## gas-phase reaction Mo(vtms)(CO)5 → Mo(CO)5 + SiMe3(vinyl), vtms: vinyltrimethylsilane
ωB97M-V//PBE0-D3(BJ) results
remark: this method missed its lab check
bond dissociation enthalpy (BDE) at 298 K: 123.7 kJ/mol
Δ$_{r}$G (298 K, 1 bar): 68 kJ/mol
Δ$_{r}$G (500 K, 1 bar): 28 kJ/mol
Δ$_{r}$G (700 K, 1 bar): -12 kJ/mol

## H-transfer step from adsorbed CH$_{3}$COH to the Rh(111) surface, CH$_{3}$COH* → CH$_{3}$CO* + H*
harmonic transition-state theory on r²SCAN+rVV10//rev-vdW-DF2 results
remark: the same calculation in rev-vdW-DF2 missed its lab check on barriers; the slab's lower magnetic state isn't used
log10 of the forward rate coefficient in s⁻¹ at 200 °C: 9.6
log10 of the forward rate coefficient in s⁻¹ at 300 °C: 10.2
log10 of the forward rate coefficient in s⁻¹ at 400 °C: 10.7
log10 of the reverse reaction rate per site in s⁻¹ at unit coverages and 300 °C: 3.6

## beta-Si$_{3}$N$_{4}$ (space group P6$_{3}$/m, hexagonal), point defect N$_\text{Si}$, N↑ − N↓ equivalent to 1 μB at q = -4 and 0 μB at q = -5
HSE06 results
remark: one charge is never the lowest (negative U); the same atoms are lower as another defect; an unsure charge correction; other motions may carry the capture; the carrier moves to other atoms on the way, and a lower barrier may exist; such barriers missed their lab check, and real ones can be far lower
Marcus hole-capture barrier, q = -5: 1.91 eV

## unsupported 6-cation-layer HfO$_{2}$ (100) slab cleaved from the antipolar Pbca phase, Miller indices referred to a 10.0 × 5.2 × 5.0 Å cell, 1 H$_{2}$O adsorbed per 26 Å² surface cell on each side
PBEsol on r²SCAN+rVV10 geometries results
remark: not checked against measurements
excess energy over the bulk monoclinic (P21/c) polymorph and free H$_{2}$O molecules at 0 K: 256.2 meV per cation
ΔE$_{bulk}$ of the parent phase relative to the m-phase (P21/c): 42.3 meV per cation

## gas-phase conversion of Co(CH$_{2}$CHCH$_{2}$)(CO)$_{3}$ to Co(CH$_{3}$O)(CO)$_{3}$ via protonolysis by CH$_{3}$OH with release of CH$_{3}$CHCH$_{2}$
transition-state theory with Eckart tunneling on ωB97M-V//ωB97X-D3(BJ) results
remark: this method missed its lab check on rates; needs a change of spin, so may be far slower
base-10 logarithm of the bimolecular rate constant in cm³ molecule⁻¹ s⁻¹ for the triplet path at 100 °C in the high-pressure limit: -26.0
base-10 logarithm of the bimolecular rate constant in cm³ molecule⁻¹ s⁻¹ for the triplet path at 200 °C in the high-pressure limit: -23.1
base-10 logarithm of the bimolecular rate constant in cm³ molecule⁻¹ s⁻¹ for the triplet path at 300 °C in the high-pressure limit: -21.2
base-10 logarithm of the bimolecular rate constant in cm³ molecule⁻¹ s⁻¹ for the triplet path at 400 °C in the high-pressure limit: -19.8

## reaction VOF(g) + e⁻ → VO⁻(g) + F(g)
r²SCAN-D4//ωB97X-D3(BJ) results
remark: not checked against measurements
minimum energy thermochemically required for the reaction at 0 K: 4.69 eV

## amorphous InGaZnO4 of low density (4.75 g/cm³), O atom (bonded to 1 In and 2 Ga at 1.81 to 2.18 Å), defect-free, quenched sample 8
r2SCAN results
remark: such values missed their lab check; a learned potential made the glass
¹⁷O QCC (C_Q): 5.84 MHz
asymmetry parameter of the nuclear quadrupole interaction: 0.54

## pristine Ru(0001), surface Ru atom (bonded to 9 Ru, and to O and C of the adsorbate; level with the adsorbate-free surface's top heavy atom; one of 3 alike) beside intact adsorbed tricarbonyl(2,3-dimethylbutadiene)ruthenium, areal coverage of 0.99 per square nanometer
r²SCAN ΔSCF on r²SCAN+rVV10 geometries results
remark: its lab check passed, but had no case like this; at best metastable, as a reacted form is lower
Fermi-referenced Ru 3d5/2 XPS binding energy calibrated to a single measured peak: 279.94 eV
Ru 3d5/2 binding energy shift relative to the substrate peak: -0.05 eV
Ru 3d5/2 initial-state shift vs. the substrate line: -0.06 eV
relaxation contribution to the Ru 3d5/2 chemical shift with respect to the substrate peak: 0.01 eV

## reaction SiCl2OCH(CH2N(CH3)2)(CH3)* → dmap* + SiCl2* on Ni/Si-terminated NiSi(010) (axes b < a < c), dmap: 1-dimethylamino-2-propoxide
harmonic transition-state theory on RPBE//rev-vdW-DF2 results
log10 of the reverse reaction rate per site in s⁻¹ at unit coverages and 300 °C: 5.7

## rhombohedral Pd$_{15}$P$_{2}$ (space group R-3, rhombohedral), r²SCAN geometry
LAK results
average carrier speed at the Fermi level: 4.50 ×10⁵ m/s

## amorphous SiO2 with 4.1 OH per nm², etch step (*O)3Si(OH) + HF(g) → (*O)2SiF(OH) + *OH (HF breaking the Si-O back bond, with a neighbouring group of the surface as the proton's relay), at a site where one Si atom starts bonded to O at 1.59, O at 1.61, O at 1.64, O at 1.65 Å, 1.45 nm² cell
r²SCAN+rVV10 results
remark: not checked against measurements; one patch of a glass that a learned potential made; one site of one small amorphous model; the surface is metastable, as it has a lower form
binding energy of the reactant on the surface before reaction (negative if bound): -0.78 eV
energy of the product relative to the separated reactants: -1.31 eV
reaction energy from the separated reactants to the product, at the best site found: -1.44 eV

## rutile GeO2 (space group P42/mnm), As on Ge's site next to interstitial H, in its lowest form at each charge
HSE06 results
remark: not checked against measurements
relaxation volume ΔV$_{rel}$ of the 0 charge state: 12.8 Å3
dE_f/dε for biaxial strain in the (001) plane, tension positive, q = 0: -223 meV/%
dE_f/dε for uniaxial stress ∥ [100] (ε > 0 in tension, q = 0, min. over orientations): -94 meV/%
highest slope of formation energy vs. tensile strain among defect orientations, uniaxial stress along [100], charge 0: -29 meV/%

## S_Ni substitutional defect at the Σ5 (310)[001] symmetric tilt GB in NiSi$_{2}$ (fluorite), most stable solute configuration, Γ = 1/0.92 atoms/nm²
r2SCAN results
smallest S-Si spacing around the S solute: 2.17 Å
S solute charge from Bader analysis: -1.34 e
site volume of the S solute from Voronoi tessellation: 17.6 Å3

## Ge, point defect N$_\text{Ge}$, spin state with total moment 1 μB for defect charge 0 and 0 μB for defect charge -1, metastable form of the defect at charge 0
HSE06 + one-dimensional multiphonon theory results
remark: from an extrapolated curve; such values missed their lab check badly, and real capture can be far faster
direct non-radiative multiphonon capture cross-section for holes at 300 K, defect initially in charge state -1: 6.9e-14 cm²
direct non-radiative multiphonon capture cross-section for holes at 150 K, defect initially in charge state -1: 1.8e-13 cm²
direct non-radiative multiphonon capture cross-section for holes at 450 K, defect initially in charge state -1: 4e-14 cm²
C$_{p}$ (300 K, direct multiphonon capture, defect charge q = -1 before capture): 1.3e-06 cm³/s
thermal activation energy of σ$_{p}$ near 300 K, hole capture by the defect in charge state -1: -0.04 eV

## anatase TiO2 with 1 Al for Ti and 1 Cl for O in 8 formula units, lowest arrangement found, stress-free, space group P1, the ideal anatase cell's axes a ≤ b
PBEsol results
remark: the same calculation in r2SCAN+rVV10 missed its lab check; the cell is polar, so this may be a frozen ferroelectric's response
frequency of the a-polarised soft phonon: 283 1/cm
b-axis soft-mode frequency: 72 1/cm
soft phonon frequency for polarization along c: 158 1/cm
a-axis soft-mode contribution normalized to the a-axis ionic dielectric constant: 0.31
soft-mode fraction of the ionic dielectric tensor component ε$_{ion}$,bb: 0.20
soft-mode dielectric strength normalised to the sum over all polar phonons (E ∥ c): 0.11

## transition structure for RhHClI(CO) formation from RhCl(CO) and HI by gas-phase oxidative addition, triplet pathway
ωB97X-D3(BJ) results
length of the breaking I–H bond: 1.67 Å
order of the breaking iodine-hydrogen bond from Mayer analysis: 0.78
r_Rh–I (forming bond): 2.84 Å
MBO(Rh···I) for the bond being formed: 0.48
r_Rh–H (forming bond): 1.97 Å
MBO(Rh···H) for the bond being formed: 0.18

## the reaction Ti(CH3CH(CH3)O)* + H* → Ti* + CH3CH(CH3)OH* on Al-terminated Al3Ti(110)
harmonic transition-state theory on rev-vdW-DF2 results
remark: this method missed its lab check on barriers; only an estimate, as no saddle converged
log10 of the forward reaction rate per site in s⁻¹ at unit coverages and 200 °C: -9.9
log10 of the forward reaction rate per site in s⁻¹ at unit coverages and 300 °C: -5.9
log10 of the forward reaction rate per site in s⁻¹ at unit coverages and 400 °C: -3.0
log10 of the reverse reaction rate per site in s⁻¹ at unit coverages and 300 °C: 8.3

## the Σ11 (113)[1-10] symmetric tilt grain boundary in bcc W
PBEsol results
remark: the same calculation in r2SCAN missed its lab check
E$_{GB}$: 2.478 J m⁻²

## a-InGaZnO (In:Ga:Zn = 2:1:2), In atom (bonded to 6 O at 2.08 to 2.50 Å), pristine structure from quench run 3
r²SCAN with semicore states results
remark: such values missed their lab check, which had only other elements; a learned potential made the glass
C_Q (e²qQ/h) of ¹¹⁵In: 226 MHz

## bare m-WO$_{3}$(001) surface, ordered monolayer of the sulfonic acid C12H26O3S (R-SO3H → RSO3* + H*, R = dodecyl, H* on a surface anion), 3.69 × 10¹⁴ molecules/cm², 2 per cell
rev-vdW-DF2 results
remark: this kind of calculation missed its lab check; such tilts were far too large; protons moved, so the layer isn't quite the equation's product
average angle between the molecular tails and the surface normal: 48 °

## amorphous indium gallium oxide with an atomic In:Ga ratio of 3:1, Ga atom (bonded to 5 O at 1.85 to 2.07 Å), pristine structure from quench run 1
LAK on r²SCAN geometries results
remark: such values missed their lab check; a learned potential made the glass
⁷¹Ga quadrupolar coupling constant C_Q: -16.5 MHz

## the gas-phase oxidative addition Ir(CH2CHCH2)(CO)2 + NH3 → IrH(CH2CHCH2)(NH2)(CO)2
ωB97X-D3(BJ) results
Hirshfeld charge of Ir in the first reactant: 0.00 e
bond distance d(N–H) (reactant 2, reacting bond): 1.01 Å
Mayer bond order (MBO) of the reactive N–H bond in the second reactant: 1.00
Hirshfeld charge of the nitrogen atom in the second reactant: -0.33 e

## the gas-phase reaction Cd(NEt2)2 → Cd(NHEt)(NEt2) + C2H4
PBE0-D3(BJ) results
transition-state imaginary wavenumber (magnitude): 1240 1/cm
transition-state C-H bond length (bond being broken): 1.649 Å
transition-state N-C bond length (bond being broken): 1.537 Å
d(N-H) of the forming bond in the transition state: 1.173 Å

## m-ZrO$_{2}$ (011) slab in vacuum (P21/c, 8 cation layers), uncapped, biaxial strain: -1.5%
r²SCAN+rVV10 results
remark: not checked against measurements; the k-mesh can miss a band edge
depth of the bulk conduction band minimum below the mean vacuum level of the two faces: 2.99 eV